Simulation summary

According to scalar-relativistic Hartree-Fock, an isolated pair of neutral Si and Sn atoms (lowest electronic state found, head-on collision, by centre-of-mass energy) (remark: not checked against measurements) has a closest-approach distance at 1000 eV of 0.550 Å and a closest-approach distance at 3000 eV of 0.3718 Å.